Computed values

formula, case, theory, remark, initial-state chemical shift of the O 1s binding energy from its mean in the defect-free film [eV]
amorphous InGaZnO4 cooled from the melt at 3 K/ps, "O atom (neighbours Ga at 1.80 Å (which has 4 O), Zn at 1.92 Å (4 O), In at 2.09 Å (6 O)), defect-free, quenched sample 2", DFT (r2SCAN), not checked against measurements; a learned potential made the glass, -0.30